DFT results

crystal, space group, case, functional, remark, substitution energy [eV]
AgPd2AuO4, P2/m, "N substituting for O (3-fold site), 1 in 12", r2SCAN meta-GGA, -, 2.9
LaPd2Ga, R-3m, "In substituting for Ga, 1 in 8", GGA-PBEsol, -, 0.4
In4Ga2P3Sb3, P1, "Al substituting for In (site 2 of 2), 1 in 8", GGA-PBEsol, -, -0.3
La₂Co₅B₄, Fmmm, "Fe-on-Co substitution (site 2 of 3), site fraction 1/15", r²SCAN+rVV10, -, 0.4
Ca₃Zn₂Ga₉, C2/m, "Ta-on-Ca substitution (12-fold site), site fraction 1/6", optB88-vdW, doubtful: it includes the strain energy of another functional's geometry, 3.5
ZrPd₂Sb, P6₃/mmc, "Ge-on-Sb substitution, site fraction 1/8", r2SCAN meta-GGA, -, 0.1
Y6PdIn2, P-62m, "Lu substituting for Y (14-fold site), 1 in 18", PET-MAD-S 1.6 (machine-learned potential), -, 0.0
NbRh, P4/mmm, "Ta-on-Nb substitution, site fraction 1/16", GGA-PBEsol, -, -0.1
Ga5AlAs4Sb2, P3m1, "Te substituting for Sb (next to 4 Ga), 1 in 8", r²SCAN+D3(BJ)-ATM+SOC, doubtful: it includes the strain energy of another functional's geometry, 0.3
Y₅InGa₂, Fmmm, "Tl-on-In substitution, site fraction 1/4", r²SCAN+SOC, -, 0.1
tiemannite (mercury(II) selenide), -, "Ca-on-Hg substitution, site fraction 1/16", DFT-LDA, -, -2.9
Hf₃NiSi₃, C2/m, "Ga-on-Si substitution (next to 7 Hf, 1 Ni and 1 Si), site fraction 1/18", GGA-PBEsol, -, 0.8